We ran r2SCAN on Ni at an interstitial site in Pd5Al2Si (Pbam) and found that its relaxation volume of one Ni interstitial is 26.1 Å³ and its total magnetic moment of the cell with one extra Ni atom relative to the pristine cell is 0.00 Bohr magnetons.